Simulation summary

crystal, space group, case, theory, theoretical band gap [eV]
HfZrO4, Pc, at 1.5 GPa, DFT (PBE), 3.81